DFT results

Within ωB97M-V//r²SCAN+rVV10, the reaction OH* + MeSO3H → O3SMe* + H2O (surface group's replacement) on hydroxylated α-Al2O3(0001), with 15.3 bridging OH per nm² (1.37 nm² cell) (remark: not checked against measurements) is found to have an energy of adsorption before reaction, with negative values for bound states of -0.99 eV and an E(separated products) − E(separated reactants) of -0.78 eV.
An In atom (bonded to 5 O at 2.09 to 2.22 Å) in InGaZnO4 (amorphous) (defect-free, quenched sample 4) was studied in HSE06 on r²SCAN geometries (remark: such values missed their lab check, which had only other elements; a learned potential made the glass; the sign means little, as η is near 1), where its ¹¹⁵In quadrupolar coupling constant C_Q equals -122 MHz.
Within HSE06 hybrid DFT, the Si-for-C substitution in the near-interface region of the SiO2/4H-SiC(11-20) stack (6.8 Å into the 4H-SiC from interface 2, at a site bonded to 4 Si) (remark: one site in one model; shallow levels aren't counted) is found to have a stable charge state at the VBM of 4H-SiC of 1 e and a stable charge q for a Fermi energy at the 4H-SiC conduction-band edge of 0.00 e.
Within r²SCAN on r²SCAN+rVV10 geometries, one Kr atom in BPSG (Si28B6P4O75 model, Si:B:P = 14:3:2) (at one cell's bottleneck, in a ring of 5 Si, 2 P and 7 O atoms, centred 0.89 Å from the nearest atom of the undisturbed glass, closest contact Kr to O 2.79 Å) (remark: not checked against measurements; the glass is a bond-switching model; bonds of the glass change; counted from a lower form of the glass) is found to have a permeation barrier (highest point on the lowest-barrier path through the glass, relative to the free gas) of 1.41 eV and an Ea for diffusion (highest transition state on the easiest route through the glass vs. the most stable site) of 1.39 eV.
Within DFT-LDA, HfO2 in the polar orthorhombic Pca2_1 structure with Gd replacing 3.12% and Sc replacing 3.12% of the cations, charge-balanced by vacancies on 1.56% of the O sites (stress-free, one quasi-random Hf30GdScO63 cell) (remark: not checked against measurements) is found to have a lattice parameter a of 5.186 Å, a lattice constant b of 4.990 Å and a lattice parameter c of 5.021 Å.
Within LAK on r²SCAN geometries, a Ga atom (neighbours O at 1.86, 1.95, 2.04 and 2.20 Å; nearest metal In at 2.90 Å; 1.87 Å from the defect) with the most spin in its sphere at an O vacancy holding one H (charge 0; as H on metal; the missing O was bonded to 2 In and 1 Ga; nearest metals In at 1.8 Å, Ga at 1.9 Å, In at 2.4 Å, Ga at 3.2 Å and Ga at 3.3 Å) in amorphous InGaO_x (In/Ga = 1/2) (remark: a learned potential made the glass; it may ionize in a larger cell; this form is never the stable one in HSE06) is found to have a l = 0 component of the spin population in the atom's PAW augmentation sphere of 0.140 electrons, a np↑ − np↓ within the atomic PAW sphere of 0.091 electrons and a d contribution to the atomic spin moment inside the PAW sphere of 0.002 electrons.
Within scalar-relativistic CCSD(T), an isolated pair of neutral Y and Re atoms (lowest electronic state found, head-on collision, by centre-of-mass energy) (remark: not checked against measurements) is found to have a minimum approach distance at an energy of 300 eV of 0.941 Å and a minimum approach distance at an energy of 1000 eV of 0.703 Å.
shandite-type Rh3Pb2Se2 (r2SCAN structure) was studied in r²SCAN + Boltzmann transport with a constant mean free path (remark: not checked against measurements), where its orbital contribution to the transverse MR ratio (3-axis avg., B·λ = 100 T·nm) equals 1.1 %, its orbital contribution to the transverse MR ratio (3-axis avg., B·λ = 1000 T·nm) equals 33 %, its three-axis-averaged longitudinal orbital magnetoresistance at Bλ = 100 T·nm equals 0.74 % and its three-axis-averaged longitudinal orbital magnetoresistance at Bλ = 1000 T·nm equals 23 %.